DFT results

compound; system; method; remark; Arrhenius activation energy of the reaction from the adsorbed state (400 °C) [eV]; log10 of the rate constant of the reaction from the adsorbed state in s⁻¹ (400 °C); log10 of the forward rate per site in s⁻¹, ignoring the reverse reaction (400 °C)
hydroxyl-covered (-111) face of monoclinic-phase HfO2 with 2.3 singly coordinated and 2.3 bridging OH species per nm²; "reaction MoO2Cl2 → MoO2Cl* + Cl* at a full inhibitor layer of (dimethylamino)trimethylsilane (bound by SiMe3(NMe2) + H* → SiC3H9* + C2H7N; 3.1 per nm²), in-plane cell area 1.31 nm², pressure of the gas 10 Pa"; transition-state theory on ωB97M-V//r2SCAN+rVV10; "not checked against measurements; from a constrained structure, not a true saddle; the top may be a constrained point on the way into the layer; the top of the way in, as none of the reaction's own was located; with estimated vibrations"; 0.68; 6.1; -4.1